Q: What does DFT-HSE06 give for Lu on Hf's site next to Y on Hf's site in monoclinic HfO2 in P21/c (remark: the host may rearrange around Lu_Hf–Y_Hf(+2))?
A: The magnetic moment (q = +2) is 2 μB.

Q: What does DFT-HSE06 give for the complex formed by a Cd substitutional on In and a Zn substitutional on In (Cd_In–Zn_In) in InP (remark: Cd_In–Zn_In(-1) may not be converged)?
A: The magnetic moment (q = -1) is 1 μB.

Task: estimate the DFT-HSE06 result for the complex formed by a Be substitutional on Ga and a Li substitutional on Ga (Be_Ga–Li_Ga) in monoclinic Ga2O3.
Answer: magnetic moment (q = 0) 1 μB, magnetic moment (q = -1) 0 μB, magnetic moment (q = -2) 1 μB and magnetic moment (q = -3) 0 μB

Task: estimate the DFT-HSE06 result for a Ta substitutional on Mo (Ta_Mo) in 2H-MoS2 in P6_3/mmc.
Answer: magnetic moment (q = -1) 0 μB